First-principles data

formula & symmetry & theory & result \\
\hline
ZrLa$_2$S$_5$ & Pnma & DFT-r2SCAN & electron occupation of the 5d subshell per lanthanum atom 1.8; electron occupation of the 4f subshell per lanthanum atom 0.2; VBM-referenced center of mass of the occupied La 4f partial DOS -1.90 eV; electron occupation of the 4d subshell per zirconium atom 2.5; electron occupation of the 3p subshell per sulfur atom 4.7; VBM-referenced center of mass of the occupied S 3p partial DOS -2.50 eV \\
Pt$_4$Ca$_2$LiGe$_3$ & P$\bar{4}$m2 & DFT-r2SCAN & electron occupation of the 5d subshell per platinum atom 9.1; centroid of the occupied Pt 5d PDOS (E$_F$ = 0) -3.80 eV; electron occupation of the 4s subshell per germanium atom 1.5; centroid of the occupied Ge 4s PDOS (E$_F$ = 0) -9.33 eV; electron occupation of the 4p subshell per germanium atom 3.2; centroid of the occupied Ge 4p PDOS (E$_F$ = 0) -3.88 eV \\
ZnTlCsF$_4$ & P2$_1$/m & DFT-r2SCAN & electron occupation of the 3d subshell per zinc atom 9.9; VBM-referenced center of mass of the occupied Zn 3d partial DOS -3.68 eV; electron occupation of the 2p subshell per fluorine atom 5.7; VBM-referenced center of mass of the occupied F 2p partial DOS -2.50 eV \\
Cu4SBr3 & Pmn21 & DFT-r2SCAN & electron occupation of the 3d subshell per copper atom 9.7; centroid of the occupied Cu 3d PDOS (E$_F$ = 0) -1.66 eV; electron occupation of the 3p subshell per sulfur atom 5.0; centroid of the occupied S 3p PDOS (E$_F$ = 0) -3.61 eV; electron occupation of the 4p subshell per bromine atom 5.5; centroid of the occupied Br 4p PDOS (E$_F$ = 0) -4.44 eV \\
LaTiGe & P4/nmm & DFT-r2SCAN & electron occupation of the 4s subshell per germanium atom 1.4; centroid of the occupied Ge 4s PDOS (E$_F$ = 0) -8.30 eV; electron occupation of the 4p subshell per germanium atom 3.2; centroid of the occupied Ge 4p PDOS (E$_F$ = 0) -2.16 eV \\
LaAgW2O8 & P-1 & DFT-r2SCAN & electron occupation of the 4d subshell per silver atom 9.8; VBM-referenced center of mass of the occupied Ag 4d partial DOS -1.95 eV; electron occupation of the 5d subshell per lanthanum atom 1.0; VBM-referenced center of mass of the occupied La 5d partial DOS -4.57 eV; electron occupation of the 4f subshell per lanthanum atom 0.2; VBM-referenced center of mass of the occupied La 4f partial DOS -3.31 eV \\
BaAs$_2$O$_6$ & P6$_3$/mcm & DFT-r2SCAN & electron occupation of the 5p subshell per barium atom 5.9; VBM-referenced center of mass of the occupied Ba 5p partial DOS -9.65 eV; electron occupation of the 4s subshell per arsenic atom 0.7; VBM-referenced center of mass of the occupied As 4s partial DOS -9.07 eV; electron occupation of the 4p subshell per arsenic atom 1.2; VBM-referenced center of mass of the occupied As 4p partial DOS -4.86 eV \\
Sc$_4$SbAs$_2$Se & P2/m & DFT-r2SCAN & electron occupation of the 4s subshell per arsenic atom 1.6; centroid of the occupied As 4s PDOS (E$_F$ = 0) -11.45 eV; electron occupation of the 4p subshell per arsenic atom 4.1; centroid of the occupied As 4p PDOS (E$_F$ = 0) -3.33 eV; electron occupation of the 4p subshell per selenium atom 4.8; centroid of the occupied Se 4p PDOS (E$_F$ = 0) -4.55 eV \\
Cs2YCuBr6 & Fm-3m & r²SCAN+rVV10 & electron occupation of the 5p subshell per cesium atom 6.0; VBM-referenced center of mass of the occupied Cs 5p partial DOS -8.27 eV; electron occupation of the 4d subshell per yttrium atom 1.8; electron occupation of the 3d subshell per copper atom 9.9; VBM-referenced center of mass of the occupied Cu 3d partial DOS -0.53 eV; electron occupation of the 4p subshell per bromine atom 5.5 \\
ZnSnBr4 & C2/c & r²SCAN+rVV10 & electron occupation of the 3d subshell per zinc atom 10; VBM-referenced center of mass of the occupied Zn 3d partial DOS -6.13 eV; electron occupation of the 5s subshell per tin atom 1.9; VBM-referenced center of mass of the occupied Sn 5s partial DOS -4.92 eV; electron occupation of the 5p subshell per tin atom 1.4; electron occupation of the 4p subshell per bromine atom 5.5 \\
Al$_3$AuCuNiZr$_3$ & P$\bar{6}$ & DFT-r2SCAN & electron occupation of the 4d subshell per zirconium atom 3.1; centroid of the occupied Zr 4d PDOS (E$_F$ = 0) -2.10 eV; electron occupation of the 3d subshell per nickel atom 8.8; centroid of the occupied Ni 3d PDOS (E$_F$ = 0) -2.47 eV; electron occupation of the 3d subshell per copper atom 9.6; centroid of the occupied Cu 3d PDOS (E$_F$ = 0) -3.61 eV \\
Ru2VIn & P4/mmm & DFT-r2SCAN & electron occupation of the 5p subshell per indium atom 2.2; centroid of the occupied In 5p PDOS (E$_F$ = 0) -4.25 eV \\
SnAg$_2$La & P6$_3$/mmc & DFT-r2SCAN & electron occupation of the 5s subshell per tin atom 1.5; centroid of the occupied Sn 5s PDOS (E$_F$ = 0) -7.31 eV; electron occupation of the 5p subshell per tin atom 3.2; centroid of the occupied Sn 5p PDOS (E$_F$ = 0) -2.06 eV \\
Sc$_2$Y$_2$C$_2$N & C2/m & DFT-r2SCAN & electron occupation of the 4d subshell per yttrium atom 1.8; centroid of the occupied Y 4d PDOS (E$_F$ = 0) -2.77 eV; electron occupation of the 3d subshell per scandium atom 1.7; centroid of the occupied Sc 3d PDOS (E$_F$ = 0) -2.45 eV; electron occupation of the 2p subshell per carbon atom 3.4; centroid of the occupied C 2p PDOS (E$_F$ = 0) -2.07 eV \\
AgRbH$_2$Cl$_4$ & I222 & r²SCAN+rVV10 & electron occupation of the 4p subshell per rubidium atom 6.0; VBM-referenced center of mass of the occupied Rb 4p partial DOS -9.26 eV; electron occupation of the 4d subshell per silver atom 9.9; VBM-referenced center of mass of the occupied Ag 4d partial DOS -1.63 eV; electron occupation of the 1s subshell per hydrogen atom 0.5; VBM-referenced center of mass of the occupied H 1s partial DOS -5.88 eV \\
Remeika phase Sn$_{13}$Co$_4$Pr$_3$ & - & DFT-r2SCAN & electron occupation of the 5p subshell per tin atom 2.6; centroid of the occupied Sn 5p PDOS (E$_F$ = 0) -3.23 eV \\
Ga$_5$Mn & I4/mcm & DFT-r2SCAN & electron occupation of the 3d subshell per manganese atom 5.8; centroid of the occupied Mn 3d PDOS (E$_F$ = 0) -2.45 eV; electron occupation of the 4s subshell per gallium atom 1.1; centroid of the occupied Ga 4s PDOS (E$_F$ = 0) -5.94 eV; electron occupation of the 4p subshell per gallium atom 2.0; centroid of the occupied Ga 4p PDOS (E$_F$ = 0) -3.91 eV \\
Ru$_2$MnBa$_3$O$_9$ & P$\bar{3}$m1 & r²SCAN+U & electron occupation of the 5p subshell per barium atom 5.9; VBM-referenced center of mass of the occupied Ba 5p partial DOS -11.04 eV; electron occupation of the 3d subshell per manganese atom 5.1; VBM-referenced center of mass of the occupied Mn 3d partial DOS -2.48 eV; electron occupation of the 4d subshell per ruthenium atom 5.6; VBM-referenced center of mass of the occupied Ru 4d partial DOS -4.25 eV \\
Al$_2$IrBa & R$\bar{3}$m & DFT-r2SCAN & electron occupation of the 5p subshell per barium atom 6.0; centroid of the occupied Ba 5p PDOS (E$_F$ = 0) -14.03 eV; electron occupation of the 5d subshell per iridium atom 8.3; centroid of the occupied Ir 5d PDOS (E$_F$ = 0) -2.66 eV; electron occupation of the 3p subshell per aluminum atom 2.4; centroid of the occupied Al 3p PDOS (E$_F$ = 0) -3.07 eV \\
Co$_2$Zr$_2$Si & Cmmm & DFT-r2SCAN & electron occupation of the 4d subshell per zirconium atom 3.1; centroid of the occupied Zr 4d PDOS (E$_F$ = 0) -2.36 eV; electron occupation of the 3d subshell per cobalt atom 7.9; centroid of the occupied Co 3d PDOS (E$_F$ = 0) -2.16 eV; electron occupation of the 3p subshell per silicon atom 3.0; centroid of the occupied Si 3p PDOS (E$_F$ = 0) -3.22 eV \\
Ca3Pd2Bi3 & Cmcm & r²SCAN+rVV10 & electron occupation of the 4d subshell per palladium atom 9.5; centroid of the occupied Pd 4d PDOS (E$_F$ = 0) -2.97 eV; electron occupation of the 6s subshell per bismuth atom 1.8; centroid of the occupied Bi 6s PDOS (E$_F$ = 0) -11.19 eV; electron occupation of the 6p subshell per bismuth atom 4.1; centroid of the occupied Bi 6p PDOS (E$_F$ = 0) -2.75 eV \\
C$_{10}$H$_6$Cl$_6$HgN$_2$ & P$\bar{4}$b2 & r²SCAN+rVV10 & electron occupation of the 5d subshell per mercury atom 10; VBM-referenced center of mass of the occupied Hg 5d partial DOS -4.91 eV; electron occupation of the 2p subshell per carbon atom 2.7; VBM-referenced center of mass of the occupied C 2p partial DOS -5.36 eV; electron occupation of the 2p subshell per nitrogen atom 3.5; VBM-referenced center of mass of the occupied N 2p partial DOS -4.49 eV \\
In$_3$Pt$_2$PdSc$_3$ & P$\bar{6}$2m & DFT-r2SCAN & electron occupation of the 3d subshell per scandium atom 1.8; centroid of the occupied Sc 3d PDOS (E$_F$ = 0) -2.15 eV; electron occupation of the 4d subshell per palladium atom 9.3; centroid of the occupied Pd 4d PDOS (E$_F$ = 0) -3.47 eV; electron occupation of the 5d subshell per platinum atom 9.0; centroid of the occupied Pt 5d PDOS (E$_F$ = 0) -3.44 eV \\
SrNa$_3$K$_3$I$_8$ & R$\bar{3}$m & r²SCAN+rVV10 & electron occupation of the 3p subshell per potassium atom 6.0; VBM-referenced center of mass of the occupied K 3p partial DOS -12.44 eV; electron occupation of the 5p subshell per iodine atom 5.7; VBM-referenced center of mass of the occupied I 5p partial DOS -0.82 eV \\